First-principles data

## amorphous In₂O₃ network, one H2O molecule, lowest-energy site in one cell, centered 2.22 Å from the nearest atom of the pristine glass, shortest contact H–O 1.37 Å
PBE0-D3(BJ) on r²SCAN+rVV10 geometries results
remark: not checked against measurements; a learned potential made the glass; for the intact gas, which may also react with the glass
solution energy E_sol (gas-phase reference, negative = bound): -1.04 eV

## hexagonal niobium disilicide (space group P6₂22), palladium incorporated on the niobium sublattice
r2SCAN results
remark: not checked against measurements
defect formation energy of dissolved Pd, chemical potentials fixed by bulk Pd and bulk Nb: 2.12 eV

## an extra Rh atom in hydrogenated amorphous silicon carbonitride (SiCN:H) with 21% H, charge +3, Fermi level at mid-gap, mean over cells' lowest sites
r2SCAN results
remark: not checked against measurements; the glass is a bond-switching model; the guest binds to a flaw of the glass in some cells
formation energy in the Rh-rich limit (bulk Rh reference): 3.31 eV
solution energy relative to a free Rh atom: -2.10 eV

## orthorhombic rhodium monosilicide (space group Pnma), hafnium incorporated on the rhodium sublattice
optB86b-vdW on r²SCAN geometries results
remark: not checked against measurements; may not be converged with the cell's size
defect formation energy of dissolved Hf, chemical potentials fixed by bulk Hf and bulk Rh: 1.40 eV